Computed values

crystal  symmetry  system  method  remark  result
monoclinic Ba₂GeAs₂(221̄) surface  P2₁/c, #14  -  r2SCAN  -  surface energy γ 0.5 J/m^2
monoclinic AgGaTeS  Cc, #9  manganese substitutional on gallium (MnGa)  r2SCAN+rVV10, against HSE06's band edges  -  acceptor level above the VBM 0.51 eV; ionization energy of the deepest defect level, measured from the nearer band edge 0.51 eV
tetragonal CuBS₂  I4̄2d, #122  -  r2SCAN  -  formation energy per atom -0.5 eV/atom
orthorhombic barium neodymium nickel oxide BaNd₂NiO₅  Immm, #71  -  r2SCAN, with HSE06's ε∞  -  maximum zone-center phonon frequency with LO-TO splitting 719 cm^-1
Co3ZnC  Pm-3m  (100) surface  r2SCAN  on the CoZn side of (100), N next to Co and Zn, H to Co  r²SCAN co-adsorption energy of adjacent NH₃ fragments -1.04 eV
rhombohedral magnesium tin oxide MgSn₂O₃(101̄7) surface  R3̄, #148  -  r2SCAN  -  surface energy γ 0.1 J/m^2
rhombohedral calcium nickel fluoride CaNiF₆  R3̄, #148  -  r2SCAN  -  shear modulus G 19 GPa; Young modulus 46 GPa
orthorhombic perovskite BiInO₃  Pna2₁, #33  -  HSE06  -  computed E_g (direct) 4.37 eV; computed fundamental gap including spin–orbit effects 3.83 eV; density 8.71 g/cm^3; formation energy with respect to competing phases 44 meV per atom
triclinic Ti₂ON₂  P1, #1  lutetium substitutional on titanium (LuTi)  the study of a defect (r2SCAN, against HSE06's band edges)  -  defect formation energy (DFE) with E_F at the center of the band gap, under defect-favoring growth conditions 2.23 eV
rhombohedral manganese nickel platinum antimonide Mn₂NiPtSb₂  R3m, #160  -  r2SCAN  -  elongation of the crystal's equilibrium form 1.02; particle flatness (Wulff model) 1; fractional area of the dominant set of symmetry-equivalent faces on the Wulff polyhedron 17 %; Wulff-shape surface energy Σγ_hkl A_hkl/ΣA_hkl 1.22 J/m^2; 5 nm particle formation energy -0.306 eV/atom; Wulff shape sphericity Ψ 0.96
YSbSe3  Pnma  -  G0W0 with spin-orbit coupling  -  computed band gap 1.5 eV
Cu2ZnSiTe2Se2  C2  (100) surface  r2SCAN+rVV10  -  surface energy γ 0.5 J/m^2
KGaTe2  I-42d  -  G0W0 from r2SCAN  -  computed G0W0 band gap 2.52 eV
Ti2GeSi3  C2221  dilute Cu solute  r2SCAN  -  enthalpy of dissolution per Cu atom 1.01 eV; Cu solution enthalpy at saturation 1.13 eV; ΔV per Cu atom -0.2 Å3
hexagonal Mn₃Ni intermetallic  P6₃/mmc, #194  (0001) facet  r2SCAN  -  surface energy γ 1.8 J/m^2
hexagonal titanium gallium nitride Ti₂GaN(101̄0) surface  P6₃/mmc, #194  -  r2SCAN+rVV10  -  surface energy γ 2.0 J/m^2